Calculated properties

| Compound | Symmetry | Theory | Formation energy [eV/atom] |
|---|---|---|---|
| PaHSeCl | R3m | r2SCAN+rVV10 | -1.49 |